α-cristobalite SiO2(101) with 4.9 NH2 per nm², etch step (*O)3Si(OH) + H2O(g) → (*O)2Si(OH)2 + *OH (H2O breaking the Si-O back bond), 1.63 nm² cell | r²SCAN+rVV10 (remark: the surface is metastable, as it has a lower form; charges from the smooth valence density) | q_Bader(reacting Si) at the TS: 3.24 e | q_Bader(reacting H) at the TS: 0.64 e